DFT results

| crystal | symmetry | system | method | remark | result |
|---|---|---|---|---|---|
| ScRh6C2Te2 | #6 | - | DFT-PBEsol | - | density of states within about 0.4 eV of the Fermi level 0.548 states/eV per atom |
| TaVN2 | #187 | P-6m2 site ordering, fraction of unlike pairs = 100% | optB88-vdW | - | density of states within about 0.4 eV of the Fermi level 0.597 states/eV per atom; energy relative to the P3m1 order -10.31 meV/atom |
| Co3NiSi8 | #12 | -1.2% uniaxial strain parallel to [001] | DFT-PBE | - | density of states within about 0.4 eV of the Fermi level 0.279 states/eV per atom; energy relative to the unstrained cell 1.120 meV/atom; uniaxial stress, positive in tension -2.317 GPa |
| CrPdOSe | #8 | shear strain of +3.38% between the [010] and [100] directions | DFT (LDA) | - | density of states within about 0.4 eV of the Fermi level 0.640 states/eV per atom; largest spin moment on one atom 1.946 μB; energy relative to the unstrained cell 1.926 meV/atom; shear stress 1.342 GPa |
| Hf2ZrVSe8 | #164 | - | revPBE | - | density of states within about 0.4 eV of the Fermi level 0.317 states/eV per atom; spin polarisation near the Fermi level 55.47 %; largest spin moment on one atom 1.514 μB |
| ZrTi2VSi8 | #25 | - | DFT (LDA) | - | density of states within about 0.4 eV of the Fermi level 0.408 states/eV per atom |
| RuCo3Si8 | #166 | -1.2% equibiaxial strain in (0001) | DFT-PBEsol | - | density of states within about 0.4 eV of the Fermi level 0.337 states/eV per atom; energy relative to the unstrained cell 3.948 meV/atom; mean in-plane stress, positive in tension -4.073 GPa |
| TiVO4 | #113 | -1% uniaxial strain parallel to [001] | DFT-PBEsol | - | density of states within about 0.4 eV of the Fermi level 0.392 states/eV per atom; spin polarisation near the Fermi level 78.30 %; largest spin moment on one atom 0.711 μB; energy relative to the unstrained cell 1.134 meV/atom; uniaxial stress, positive in tension -3.701 GPa |
| Fe2CoNi3B6 | Amm2 | -1.5% biaxial strain in the (010) plane | DFT-PBEsol | - | density of states within about 0.4 eV of the Fermi level 0.495 states/eV per atom; spin polarisation near the Fermi level -12.67 %; largest spin moment on one atom 0.989 μB; energy relative to the unstrained cell 4.491 meV/atom; mean in-plane stress, positive in tension -6.151 GPa |
| V12AlSn3 | #47 | P = 20 GPa | DFT-r2SCAN | - | density of states within about 0.4 eV of the Fermi level 1.079 states/eV per atom |
| Hf6CN5 | #164 | -0.5% uniaxial strain parallel to [1-100] | DFT (LDA) | - | density of states within about 0.4 eV of the Fermi level 0.276 states/eV per atom |
| In4Al2N3As3 | #8 | - | DFT (LDA) | - | density of states within about 0.4 eV of the Fermi level 0.183 states/eV per atom |
| Fe2PdZn | P4/mmm | - | rVV10 | not the ground state; doubtful: the average over energy may be far from the value at the Fermi level itself, and can even change the other way | density of states within about 0.4 eV of the Fermi level 1.344 states/eV per atom |
| LiAgFeNi3O8 | R3m | - | DFT-r2SCAN | - | density of states within about 0.4 eV of the Fermi level 0.517 states/eV per atom; spin polarisation near the Fermi level 28.83 %; largest spin moment on one atom 1.415 μB |
| AuAg12In3 | #47 | -0.8% uniaxial strain parallel to [010] | DFT (LDA) | - | density of states within about 0.4 eV of the Fermi level 0.302 states/eV per atom |
| ordered Zr0.5Ti0.5Ge | #51 | - | DFT-PBE | - | density of states within about 0.4 eV of the Fermi level 0.569 states/eV per atom |
| ZrNi4As2 | #136 | +1% equibiaxial strain in (001) | DFT (LDA) | - | density of states within about 0.4 eV of the Fermi level 0.746 states/eV per atom |
| WZrC2 | P3m1 | - | r2SCAN+rVV10 | - | density of states within about 0.4 eV of the Fermi level 0.324 states/eV per atom |
| VNbO4 | I-4m2 | no spin | DFT-PBEsol | - | density of states within about 0.4 eV of the Fermi level 0.462 states/eV per atom |
| Ti4GeSi7 | C2 | +3% uniaxial strain along [001] | DFT-PBEsol | - | density of states within about 0.4 eV of the Fermi level 0.387 states/eV per atom; energy relative to the unstrained cell 14.32 meV/atom; uniaxial stress, positive in tension 10.73 GPa |
| HfTa3Si4 | Pmmn | - | DFT (LDA) | - | density of states within about 0.4 eV of the Fermi level 0.431 states/eV per atom |
| ZrTi5N6 | #12 | +1.2% uniaxial strain parallel to [010] | DFT-PBEsol | - | density of states within about 0.4 eV of the Fermi level 0.399 states/eV per atom; energy relative to the unstrained cell 1.910 meV/atom; uniaxial stress, positive in tension 5.014 GPa |
| NbV3O8 | #8 | spin-unpolarized | DFT-PBEsol | - | density of states within about 0.4 eV of the Fermi level 0.396 states/eV per atom; energy relative to the ferromagnetic start 10.33 meV per V atom |
| LaSi6 | #63 | - | DFT-PBE | - | density of states within about 0.4 eV of the Fermi level 0.437 states/eV per atom |
| ThMn2 | P63/mmc | spins ferromagnetic | DFT-r2SCAN | - | density of states within about 0.4 eV of the Fermi level 0.951 states/eV per atom; spin polarisation near the Fermi level -6.52 %; largest spin moment on one atom 2.624 μB |
| NbSiC2 | #156 | (0001) in-plane biaxial strain of +1.6%, no out-of-plane cell relaxation | DFT (LDA) | - | density of states within about 0.4 eV of the Fermi level 0.365 states/eV per atom |
| Nb3MoS8 | #8 | - | PBE+D3(BJ) | - | density of states within about 0.4 eV of the Fermi level 0.514 states/eV per atom |
| Mo6TlS8 | #148 | - | GFN1-xTB (tight binding) | - | density of states within about 0.4 eV of the Fermi level 0.818 states/eV per atom |
| Ti4NiP | #124 | -0.75% equibiaxial strain in (100) | DFT-PBEsol | - | density of states within about 0.4 eV of the Fermi level 1.018 states/eV per atom; energy relative to the unstrained cell 1.131 meV/atom |
| NbW2MoSe8 | Pmm2 | - | DFT-PBE | doubtful: the average over energy may be far from the value at the Fermi level itself, and can even change the other way | density of states within about 0.4 eV of the Fermi level 0.254 states/eV per atom |
| ReMoO6 | #191 | (10-10) in-plane biaxial strain of +3%, no out-of-plane cell relaxation | DFT-PBEsol | doubtful | density of states within about 0.4 eV of the Fermi level 0.248 states/eV per atom; energy relative to the unstrained cell 36.88 meV/atom |
| TiIr3O8 | #12 | +3.6% uniaxial strain parallel to [010] | r2SCAN+rVV10 | - | density of states within about 0.4 eV of the Fermi level 0.417 states/eV per atom |